Calculated properties

SnGe5N8 (Pm); PET-OMAD-S (machine-learned potential); softest optical mode frequency at q = 0 (negative if unstable) 62.13 cm⁻¹
ordered Mg0.5Zn0.5O (P3m1, No. 156); rigid-ion Morse (force field); softest optical mode frequency at q = 0 (negative if unstable) 135.8 cm⁻¹
La2TiMnO6 (Fm-3m, No. 225); LDA; softest optical mode frequency at q = 0 (negative if unstable) -131.9 cm⁻¹
V3Ti2Ge3 (P63/mcm, No. 193); PET-OMat-S (machine-learned potential); softest optical mode frequency at q = 0 (negative if unstable) 64.83 cm⁻¹